Simulation summary

Q: What does ωB97X-D3(BJ) give for the transition state of the gas-phase protolysis Sc(Me-amd)Cp2 + HCl → ScCp2Cl + HMe-amd (singlet path, step 2 of 2; HMe-amd: N,N'-dimethylacetamidine, Me-amd: N,N'-dimethylacetamidinate)?
A: The imag. freq. (abs. value) is 64 cm^-1 and the overall charge on the first reactant's atoms by Hirshfeld (stockholder) partitioning is 0.43 e.

Task: estimate the DD-r2SCAN result for the Ir(Ga) defect in gallium monophosphide (total magnetization (μB): 0 for q = +2, 1 for q = +1).
Answer: mass-weighted displacement ΔQ between charge states +2 and +1 1.99 amu^½ Å and maximum atomic displacement between charge states +2 and +1 0.12 Å